harmonic transition-state theory on r2SCAN+rVV10//rev-vdW-DF2 run on CHCHCHC(ads) → CCHCHC(ads) + H(ads) on Al-terminated Ni2Al3(10-11) (remark: the same calculation in rev-vdW-DF2 missed its lab check on barriers) finished: log10 of the rate constant of the forward reaction in s⁻¹ at 200 °C = -3.4, log10 of the rate constant of the forward reaction in s⁻¹ at 300 °C = -0.4, log10 of the rate constant of the forward reaction in s⁻¹ at 400 °C = 1.7, log10 k_b (s⁻¹ per site, unit coverages) at 300 °C = 0.6
harmonic transition-state theory on rev-vdW-DF2 run on the reaction cyclo[CH2CH2CH2CHCHCH]* → chd* + H* on Si-terminated hexagonal MoSi2(10-11), chd: 1,3-cyclohexadiene (remark: this method missed its lab check on barriers) finished: log10 of the rate constant of the forward reaction in s⁻¹ at 200 °C = 4.1, log10 of the rate constant of the forward reaction in s⁻¹ at 300 °C = 5.5, log10 of the rate constant of the forward reaction in s⁻¹ at 400 °C = 6.4, log10 k_b (s⁻¹ per site, unit coverages) at 300 °C = 3.6
harmonic transition-state theory on rev-vdW-DF2 run on reaction Co(iPr-amd)2* → Co(iPr-amd)* + iPr-amd* on Co/Si-terminated CoSi(100) precovered with 10.2 H per nm², 1.56 nm² cell, iPr-amd: N,N'-diisopropylacetamidinate (remark: this method missed its lab check on clean surfaces' barriers; close to its periodic image, so may depend on the cell's size; only an estimate, as no saddle converged; may be too fast, as any rise to the separated fragments isn't counted) finished: log10 of the rate constant of the forward reaction in s⁻¹ at 200 °C = 12.0, log10 of the rate constant of the forward reaction in s⁻¹ at 300 °C = 12.4, log10 of the rate constant of the forward reaction in s⁻¹ at 400 °C = 12.6
harmonic transition-state theory on RPBE//rev-vdW-DF2 run on chd* → cyclo[CH2CHCHCHCHCH]* + H* on the (110) facet of Mo precovered with 10.7 F per square nanometre, 1.12 nm² cell, chd: 1,3-cyclohexadiene (remark: the layer rearranges into a higher form than its reference, and a lower one may exist; the layer has a lower arrangement that the search missed; may be too fast, as any rise to the separated fragments isn't counted) finished: log10 of the rate constant of the forward reaction in s⁻¹ at 200 °C = 10.9, log10 of the rate constant of the forward reaction in s⁻¹ at 300 °C = 11.3, log10 of the rate constant of the forward reaction in s⁻¹ at 400 °C = 11.6
harmonic transition-state theory on rev-vdW-DF2 run on Ni(CH2CHCH2)2* dissociation to Ni(CH2CHCH2)(CH2CHCH)* + H* on the Ni/Si termination of NiSi(111), H-precovered at 2.6 nm⁻², 1.16 nm² surface supercell (remark: this method missed its lab check on clean surfaces' barriers; the layer rearranges into a higher form than its reference, and a lower one may exist; may be too fast, as any rise to the separated fragments isn't counted) finished: log10 of the rate constant of the forward reaction in s⁻¹ at 200 °C = 5.0, log10 of the rate constant of the forward reaction in s⁻¹ at 300 °C = 6.3, log10 of the rate constant of the forward reaction in s⁻¹ at 400 °C = 7.3, log10 of the reactive uptake coefficient at 300 °C, excluding site blocking by the layer = 0.0
harmonic transition-state theory on r2SCAN+rVV10//rev-vdW-DF2 run on *Al(C2H5)2F → *Al(C2H5)2 + *F on the Al/Ru-terminated RuAl(110) facet (remark: the same calculation in rev-vdW-DF2 missed its lab check on barriers; the slab's lower magnetic state isn't used) finished: log10 of the rate constant of the forward reaction in s⁻¹ at 200 °C = 7.2, log10 of the rate constant of the forward reaction in s⁻¹ at 300 °C = 8.5, log10 of the rate constant of the forward reaction in s⁻¹ at 400 °C = 9.4, log10 k_b (s⁻¹ per site, unit coverages) at 300 °C = 13.1, log10 γ at 300 °C, γ = reaction probability per gas-surface collision = 0.0
harmonic transition-state theory on r2SCAN+rVV10//rev-vdW-DF2 run on the reaction CH3CH2OH* → CH3CHOH* + H* on Ru(0001) precovered with 9.8 O per nm², 1.02 nm² cell (remark: the same calculation in rev-vdW-DF2 missed its lab check on clean surfaces' barriers; the barrier may be too high, as the path starts above the reactants' lowest state) finished: log10 of the rate constant of the forward reaction in s⁻¹ at 200 °C = 1.1, log10 of the rate constant of the forward reaction in s⁻¹ at 300 °C = 3.2, log10 of the rate constant of the forward reaction in s⁻¹ at 400 °C = 4.7, log10 k_b (s⁻¹ per site, unit coverages) at 300 °C = 9.6
harmonic transition-state theory on rev-vdW-DF2 run on reaction NiCp(NO)* → Ni(cyclo[CCHCHCHCH])(NO)* + H* on Si-terminated NiSi2(111) precovered with 15.6 Ni per nm², 1.15 nm² surface supercell (remark: this method missed its lab check on clean surfaces' barriers; may be too fast, as any rise to the separated fragments isn't counted) finished: log10 of the rate constant of the forward reaction in s⁻¹ at 200 °C = 6.8, log10 of the rate constant of the forward reaction in s⁻¹ at 300 °C = 8.0, log10 of the rate constant of the forward reaction in s⁻¹ at 400 °C = 8.8, log10 γ at 300 °C, γ = reaction probability per gas-surface collision = 0.0
harmonic transition-state theory on r2SCAN+rVV10//rev-vdW-DF2 run on surface reaction SiH2I2* → SiHI2* + H* on silicon-terminated tetragonal WSi2(112) precovered with 4.8 CH3/nm², 1.24 nm² surface supercell (remark: the same calculation in rev-vdW-DF2 missed its lab check on clean surfaces' barriers; the surface itself rearranges; the layer rearranges into a higher form than its reference, and a lower one may exist) finished: log10 of the rate constant of the forward reaction in s⁻¹ at 200 °C = 0.7, log10 of the rate constant of the forward reaction in s⁻¹ at 300 °C = 2.8, log10 of the rate constant of the forward reaction in s⁻¹ at 400 °C = 4.3, log10 k_b (s⁻¹ per site, unit coverages) at 300 °C = 0.3, log10 of the reactive uptake coefficient at 300 °C, excluding site blocking by the layer = -11.3
harmonic transition-state theory on RPBE//rev-vdW-DF2 run on the reaction Al(CH3)2ClI* → Al(CH3)2I* + Cl* on Al-terminated D023-ZrAl3(110) finished: log10 of the rate constant of the forward reaction in s⁻¹ at 200 °C = 6.4, log10 of the rate constant of the forward reaction in s⁻¹ at 300 °C = 7.5, log10 of the rate constant of the forward reaction in s⁻¹ at 400 °C = 8.3, log10 k_b (s⁻¹ per site, unit coverages) at 300 °C = 7.6
harmonic transition-state theory on rev-vdW-DF2 run on the reaction Ir(CO)* → Ir* + CO* on Al/Ir-terminated IrAl(110) precovered with 6.8 Al(CH3) per nm², 1.02 nm² cell (remark: this method missed its lab check on clean surfaces' barriers; the barrier may be too high, as the path starts above the reactants' lowest state) finished: log10 of the rate constant of the forward reaction in s⁻¹ at 200 °C = -18.5, log10 of the rate constant of the forward reaction in s⁻¹ at 300 °C = -13.1, log10 of the rate constant of the forward reaction in s⁻¹ at 400 °C = -9.3
harmonic transition-state theory on RPBE//rev-vdW-DF2 run on the reaction Ni(CH3CH(CH2)CH3)Cl* → NiCl* + CH3CH(CH2)CH3* on Al-terminated NiAl(100) (remark: the saddle has no imaginary mode on a rigid slab) finished: log10 of the rate constant of the forward reaction in s⁻¹ at 200 °C = 8.7, log10 of the rate constant of the forward reaction in s⁻¹ at 300 °C = 9.4, log10 of the rate constant of the forward reaction in s⁻¹ at 400 °C = 9.9, log10 k_b (s⁻¹ per site, unit coverages) at 300 °C = 5.6
harmonic transition-state theory on r2SCAN+rVV10//rev-vdW-DF2 run on reaction HI* → H* + I* on Rh(111) precovered with 1.9 (Cp) per nm², 1.57 nm² surface supercell (remark: the same calculation in rev-vdW-DF2 missed its lab check on clean surfaces' barriers; the saddle is mainly another motion than the bond's breaking; the slab's lower magnetic state isn't used) finished: log10 of the rate constant of the forward reaction in s⁻¹ at 200 °C = 12.3, log10 of the rate constant of the forward reaction in s⁻¹ at 300 °C = 12.4, log10 of the rate constant of the forward reaction in s⁻¹ at 400 °C = 12.4, log10 k_b (s⁻¹ per site, unit coverages) at 300 °C = -7.0
harmonic transition-state theory on RPBE//rev-vdW-DF2 run on dissociation of SiHF2* into SiHF* and F* on the Si-terminated HfSi(210) surface (lattice parameters b < c < a) finished: log10 of the rate constant of the forward reaction in s⁻¹ at 200 °C = 9.7, log10 of the rate constant of the forward reaction in s⁻¹ at 300 °C = 10.2, log10 of the rate constant of the forward reaction in s⁻¹ at 400 °C = 10.6, log10 k_b (s⁻¹ per site, unit coverages) at 300 °C = 7.8
harmonic transition-state theory on RPBE//rev-vdW-DF2 run on SiCl2F2(ads) → SiClF2(ads) + Cl(ads) on Si-terminated Mo5Si3(110) (remark: the reactant is unbound in this method, so this means little) finished: log10 of the rate constant of the forward reaction in s⁻¹ at 200 °C = 3.7, log10 of the rate constant of the forward reaction in s⁻¹ at 300 °C = 5.2, log10 of the rate constant of the forward reaction in s⁻¹ at 400 °C = 6.2
harmonic transition-state theory on optB88-vdW//rev-vdW-DF2 run on *CH2CHCHO + *O → *CH2CHCO + *OH on Ni(111) (remark: the same calculation in rev-vdW-DF2 missed its lab check on barriers) finished: log10 of the forward rate constant in s⁻¹ at 200 °C, per site at unit coverages = -0.8, log10 of the forward rate constant in s⁻¹ at 300 °C, per site at unit coverages = 1.7, log10 of the forward rate constant in s⁻¹ at 400 °C, per site at unit coverages = 3.4, log10 k_b (s⁻¹ per site, unit coverages) at 300 °C = 3.2
harmonic transition-state theory on rev-vdW-DF2 run on elementary step H2* + F* → HF* + H* on HfN(100) with mixed Hf/N termination (remark: this method missed its lab check on barriers; freeing the products takes more than this barrier; only an estimate, as no saddle converged; a reactant or product has no intact minimum) finished: log10 of the forward rate constant in s⁻¹ at 200 °C, per site at unit coverages = -5.2, log10 of the forward rate constant in s⁻¹ at 300 °C, per site at unit coverages = -2.3, log10 of the forward rate constant in s⁻¹ at 400 °C, per site at unit coverages = -0.3
harmonic transition-state theory on optB88-vdW//rev-vdW-DF2 run on surface step SiH3OC(CH3)(CHC(CH3)(O))* → SiH2OC(CH3)(CHC(CH3)(O))* + H* on the Ir(100) surface (remark: the same calculation in rev-vdW-DF2 missed its lab check on barriers; a lower, chelated state may have been missed; it probably has a faster way to split; the saddle is mainly another motion than the bond's breaking) finished: log10 of the rate constant of the forward reaction in s⁻¹ at 200 °C = 11.0, log10 of the rate constant of the forward reaction in s⁻¹ at 300 °C = 11.2, log10 of the rate constant of the forward reaction in s⁻¹ at 400 °C = 11.4
harmonic transition-state theory on RPBE//rev-vdW-DF2 run on the reaction SiH3N(CH3)2* → N(CH3)2* + SiH3* on Si-terminated CoSi2(111) precovered with 6.3 CH2CHCH2 per nm², 1.12 nm² cell (remark: the surface itself rearranges; the barrier may be too high, as the path starts above the reactants' lowest state; the layer rearranges into a higher form than its reference, and a lower one may exist; the search may have missed a lower arrangement of the layer; the barrier may be too low, as DFT didn't follow the whole path; a lower path may have been missed; may be too fast, as any rise to the separated fragments isn't counted; the reactant is unbound in this method, so this means little) finished: log10 of the rate constant of the forward reaction in s⁻¹ at 200 °C = -84.5, log10 of the rate constant of the forward reaction in s⁻¹ at 300 °C = -68.2, log10 of the rate constant of the forward reaction in s⁻¹ at 400 °C = -56.9
harmonic transition-state theory on RPBE//rev-vdW-DF2 run on the reaction Al(CH3)(Cp)* → Al(Cp)* + CH3* on Al/Cu-terminated η2-CuAl(001) (axes b < c < a) finished: log10 of the rate constant of the forward reaction in s⁻¹ at 200 °C = 12.4, log10 of the rate constant of the forward reaction in s⁻¹ at 300 °C = 12.7, log10 of the rate constant of the forward reaction in s⁻¹ at 400 °C = 13.0, log10 k_b (s⁻¹ per site, unit coverages) at 300 °C = 6.4
harmonic transition-state theory on RPBE//rev-vdW-DF2 run on reaction Sc(Me-amd)3* → Sc(Me-amd)2* + Me-amd* on Al/Sc-terminated Al3Sc(111) precovered with 2.0 Me-amd per nm², 2.03 nm² cell, Me-amd: N,N'-dimethylacetamidinate (remark: the layer rearranges into a higher form than its reference, and a lower one may exist; may be too fast, as any rise to the separated fragments isn't counted; the reactant is unbound in this method, so this means little) finished: log10 of the rate constant of the forward reaction in s⁻¹ at 200 °C = -24.6, log10 of the rate constant of the forward reaction in s⁻¹ at 300 °C = -18.9, log10 of the rate constant of the forward reaction in s⁻¹ at 400 °C = -14.8
harmonic transition-state theory on RPBE//rev-vdW-DF2 run on the reaction Nb(CH3)3Cl2* → Nb(CH3)3Cl* + Cl* on Si-terminated NbSi2(10-12) precovered with 5.2 I per nm², 1.53 nm² cell (remark: the surface itself rearranges; the layer rearranges into a higher form than its reference, and a lower one may exist; may be too fast, as any rise to the separated fragments isn't counted; the reactant is unbound in this method, so this means little) finished: log10 of the rate constant of the forward reaction in s⁻¹ at 200 °C = -32.6, log10 of the rate constant of the forward reaction in s⁻¹ at 300 °C = -25.6, log10 of the rate constant of the forward reaction in s⁻¹ at 400 °C = -20.8
harmonic transition-state theory on optB88-vdW//rev-vdW-DF2 run on SiFI2* → SiI2* + F* on Si-terminated ZrSi2(021) (c < a < b) (remark: the same calculation in rev-vdW-DF2 missed its lab check on barriers) finished: log10 of the rate constant of the forward reaction in s⁻¹ at 200 °C = 4.6, log10 of the rate constant of the forward reaction in s⁻¹ at 300 °C = 6.0, log10 of the rate constant of the forward reaction in s⁻¹ at 400 °C = 6.9, log10 k_b (s⁻¹ per site, unit coverages) at 300 °C = 4.1
harmonic transition-state theory on optB88-vdW//rev-vdW-DF2 run on hydrogen transfer to the surface (N(CH3)2* → CH3NCH2* + H*) on Al-terminated Al3Ta(110) with an initial Al adatom density of 17.2 nm⁻², 1.4 nm² surface supercell (remark: the same calculation in rev-vdW-DF2 missed its lab check on clean surfaces' barriers; the barrier may be too high, as the path starts above the reactants' lowest state; the saddle has no imaginary mode on a rigid slab) finished: log10 of the rate constant of the forward reaction in s⁻¹ at 200 °C = -3.0, log10 of the rate constant of the forward reaction in s⁻¹ at 300 °C = 0.0, log10 of the rate constant of the forward reaction in s⁻¹ at 400 °C = 2.0